First-principles data

Y6C3Se2S (space group C2/m, no. 12); HSE06 hybrid DFT; mixing energy relative to Y2CS and Y2CSe in the R-3m structure 5.065 meV/atom